- MgH2OCl2(100) surface (Pnma, orthorhombic), 13.2 Å film: N12-SX conduction band minimum below the vacuum level 1.85 eV
- Zn2Ta3N (P4132, cubic), C on the N site, 1 in 4: vdW-DF3-opt2 energy of substitution 1.61 eV
- PtNb2Se6 (C2/m): rVV10 V/N 22.9 Å³/atom
- Al4PtRu3 (R-3m, rhombohedral): PBEsol C33 389.9 GPa, C44 126.3 GPa, ν (Hill average) 0.258, longitudinal wave speed cL in a polycrystal 6.411 km/s, transverse elastic wave velocity in the polycrystal 3.660 km/s, Debye characteristic temperature from elastic data 511.2 K
- CoIr3Zr4 (Pm, monoclinic): HSEsol D(E) averaged from about 0.4 eV below to about 0.4 eV above EF 0.468 states/eV per atom
- Bi5SbS3Te6, free-standing 2D crystal: LDA calculated largest gap near EF 0.591 eV, calculated E_gap (HOMO-LUMO) 0.591 eV
- alpha-magnesium sesquicarbide, Li on the Mg site, 1 in 16: r2SCAN (remark: doubtful: the moment doesn't fit the electron count, so bands are partly filled on this k-mesh) total magnetic moment per cell 0.778 μB, largest single-site spin moment (m_max) 0.050 μB
- Ge2PtS2Te2, neutral Ge-on-Pt antisite in a sheet, 35-atom cell, from the pure elements: r2SCAN defect formation enthalpy ΔHf 2.09 eV
- Ga2InAsSb2 (Cm, monoclinic): PBEsol V/N 28.3 Å³/atom
- La2GaTe (Cmcm): HSE06 calculated energy band gap 0.00 eV
- Ti6CN2 (P42/mnm, tetragonal): PET-MAD-S 1.6 (machine-learned potential) C44 132.2 GPa, ν (Hill average) 0.245, longitudinal wave speed cL in a polycrystal 8.574 km/s, transverse elastic wave velocity in the polycrystal 4.986 km/s, Debye characteristic temperature from elastic data 708.5 K
- Al2HgS4 (I-4, tetragonal): TPSSh calculated largest gap near EF 2.959 eV, calculated E_gap (HOMO-LUMO) 2.959 eV
- PdIrHf2(010) surface (Cmcm, orthorhombic), 9.6 Å film: r2SCAN mean nearest-neighbour distance 2.719 Å, film thickness measured between the outermost atomic centers 7.290 Å, shortest interatomic distance 2.642 Å
- Al2GaAs3(100) surface (Pmn21, orthorhombic), 10.0 Å film: optB86b-vdW (remark: doubtful: it includes the strain energy of another functional's geometry) surface formation energy 0.88 J/m²
- silver (Ag), slab model of the (311) surface, about 10 Å thick, with Pd for the outermost Ag: r2SCAN work function 4.77 eV
- hcp cobalt(0001) surface (P63/mmc, hexagonal), 6.0 Å film: HSE06 (remark: doubtful: the cells may be in different spin or electronic states, so their differences needn't come from the stated change) net spin moment 1.93 μ_B/atom
- CuPd3O6 (Cmmm, orthorhombic), neutral Cu antisite on the Pd site (4-fold site), 30-atom cell, from the pure elements: PBEsol defect formation enthalpy ΔHf -0.02 eV
- alpha-sodium aluminum hydride, neutral vacancy on the H sublattice, 60-atom cell: DD-RSH-CAM (remark: doubtful) calculated largest gap near EF 3.309 eV
- MgHf4InC2 (P-6m2), Cd substituting for In, 1 in 4: HSE06 energy of substitution 0.74 eV
- Mg2SeTe(11-20) surface (P3m1, trigonal), 6.6 Å film: HISS calculated smallest direct gap 3.801 eV
- Zn2CoMn(100) surface (I4/mmm, tetragonal), 7.3 Å film: PBEsol work function 4.42 eV
- Sn3GeS3Se5 (P3m1), neutral Se vacancy (site 3 of 5), 48-atom cell, from the pure elements: r2SCAN+rVV10 defect formation enthalpy ΔHf 1.65 eV
- LiNbO3-type magnesium titanate (R3c, rhombohedral), Br on the O site, 1 in 24: TPSS total magnetic moment per cell 1 μB, largest single-site spin moment (m_max) 0.668 μB
- Ga8P4AsNSb2 (Cm, monoclinic): r2SCAN ρ 4.955 g/cm³, mean nearest-neighbour distance 2.304 Å, lattice constant a 26.74 Å, cell parameter along the b axis 3.898 Å, unit-cell parameter c 6.735 Å, β (conventional cell) 104.5 deg
- CdZnCu4Si2S4Se4 (P1, triclinic): r2SCAN hole effective mass mh* harmonically averaged over directions 0.480 m₀, mixing enthalpy with respect to C2 Cu2ZnSiS2Se2 and C2 Cu2CdSiS2Se2 5.513 meV per atom
- Ni2RhSc4 (R-3m, rhombohedral): vdW-DF-cx (remark: doubtful: it includes the strain energy of another functional's geometry) ΔEf -0.55 eV/atom
- AgGaSe2O8 (C2/m): r2SCAN V/N 13.3 Å³/atom
- TiV2Pt9 (P4/mmm), Sn substituting for V, 1 in 8: r2SCAN lattice constant a 3.919 Å, unit-cell parameter c 11.76 Å, average of the 12 shortest interatomic distances from the doping site 2.829 Å, volume change per atom 0.823 %
- Bi2ZrHf3As2(11-20) surface (P3m1, trigonal), 7.8 Å film: WC (remark: doubtful: it includes the strain energy of another functional's geometry) surface formation energy 1.50 J/m²
- Cr2LaP2 (I4/mmm, tetragonal): PBEsol net spin moment 0.30 μ_B/atom
- NbHf2CN2 (I4mm, tetragonal), Ti on the Hf site (next to 4 C and 2 N), 1 in 10: PBEsol D(E) averaged from about 0.4 eV below to about 0.4 eV above EF 0.306 states/eV per atom
- In2Pt3 (P63/mmc, hexagonal), Ag on the In site (site 2 of 3), 1 in 16: r2SCAN lattice constant a 5.600 Å, unit-cell parameter c 13.87 Å, average of the 6 shortest interatomic distances from the doping site 2.776 Å, volume change per atom -0.141 %